Simulation summary

* MnCo₂ in P3̄m1, uniaxial [11̄00] strain of -1%: DFT (PBEsol) average Poisson strain 0.262 %
* Cu₂O in R3̄m, uniaxial [11̄00] strain of -1.2%: DFT (PBEsol) average Poisson strain 0.600 %